Calculated properties

1. ScNbP2Br2 (Pm), two-dimensional structure, layer count 3: PET-OMAD-S+D3(BJ) (machine-learned potential) cleavage energy 0.7 J/m²
2. B4N3P (Cm), (010) face, 6.8 Å thick layer: DFT-PBEsol ionization energy 5.6 eV
3. Bi2InSb3Te9 (Cm): PET-OMAD-S+D3(BJ) (machine-learned potential) formation energy -0.2 eV per atom
4. rock-salt BaS, (001) face, 19.3 Å thick layer: DFT-r2SCAN ionization energy 4.4 eV; vs experiment: BaS (cubic, Fm-3m): ionisation energy = 4.9 eV (298 K, photoelectric threshold)
5. thortveitite-type Cd2V2O7, (110) face, 5.5 Å thick layer: B3LYP computed smallest direct gap 4.405 eV
6. Pt2GeSi (Pmn21), (100) surface, 3.7 Å film: DFT-PBE mean distance to the nearest neighbour 2.458 Å, distance between the film's outermost nuclei 2.994 Å, shortest distance between two atoms 2.417 Å
7. rhombohedral Sb (R-3m), neutral interstitial N atom, 32-site supercell: vdW-DF-C09 density of states within about 0.4 eV of the Fermi level 0.315 states/eV per atom
8. CoSi2, (110) film, about 8 Å thick, with Ti for the outermost Si: DFT-PBEsol work function 4.5 eV
9. TaSi2 (tantalum silicide), (001) surface slab, approx. thickness 9 Å, Hf instead of the outermost Ta: DFT-PBE work function 3.7 eV
10. Mo2SeTe3 (P3m1), neutral Mo-on-Te antisite (site 3 of 3), 24-atom supercell, referenced to the pure elements: DFT (LDA) (remark: doubtful: it includes the strain energy of another functional's geometry) formation energy 4.5 eV
11. HgZnS2 (mercury zinc sulfide) (P3m1), Hg-site Ag (site 1 of 2), on 1 of 8 sublattice sites: DFT-PBEsol (remark: doubtful: the moment doesn't fit the electron count, so bands are partly filled on this k-mesh) net spin moment of the cell 0.559 μB, largest spin moment on one atom 0.077 μB
12. ZnTiO3 (zinc titanium oxide) (C2/m): DFT-PBE hole mass (harmonic mean over directions) 0.842 m_e, shear modulus (Hill average) 72.64 GPa, Young's modulus (Hill average) 183.4 GPa, highest zone-centre vibration of the computed cell 732.5 cm⁻¹